Computed values

## 3R beta-CuCNS (R3m, No. 160), Se_N, 1 of 13 replaced
DFT-PBEsol results
total spin magnetic moment of the cell: 1 μB
highest spin moment of any atom: 0.288 μB

## cubic TiAuAl (F-43m, No. 216), Hg_Al, 1 of 8 replaced
r2SCAN+rVV10 results
remark: doubtful: the moment doesn't fit the electron count, so bands are partly filled on this k-mesh
total spin magnetic moment of the cell: 0.791 μB
highest spin moment of any atom: 0.184 μB

## cubic Ba2MgSeO6 (Fm-3m, No. 225), neutral v_Mg, 40 atoms/cell
DFT-PBEsol results
remark: doubtful: the moment doesn't fit the electron count, so bands are partly filled on this k-mesh
total spin magnetic moment of the cell: 0.667 μB
highest spin moment of any atom: 0.040 μB

## M'-type GdTaO4, Ti_Ta, 1 of 4 replaced
DFT (r2SCAN) results
total spin magnetic moment of the cell: 27 μB
highest spin moment of any atom: 6.923 μB

## CrGaB2O6 (R-3), Zn substituting for B, 1 in 8
LAK results
total spin magnetic moment of the cell: 11 μB
highest spin moment of any atom: 2.839 μB

## monoclinic Y2Se3 (C2/m, No. 12), neutral v_Se (site 1 of 2), 30 atoms/cell
DFT (LDA) results
remark: doubtful: the moment doesn't fit the electron count, so bands are partly filled on this k-mesh
total spin magnetic moment of the cell: 0.991 μB
highest spin moment of any atom: 0.295 μB

## triclinic Ag2CuAsO4 (P1, No. 1), H_O (site 3 of 4), 1 of 16 replaced
DFT (r2SCAN) results
total spin magnetic moment of the cell: 1 μB
highest spin moment of any atom: 0.611 μB

## tetragonal SrTiO3 (I4/mcm), V substituting for Sr, 1 in 8
vdW-DF results
total spin magnetic moment of the cell: 3 μB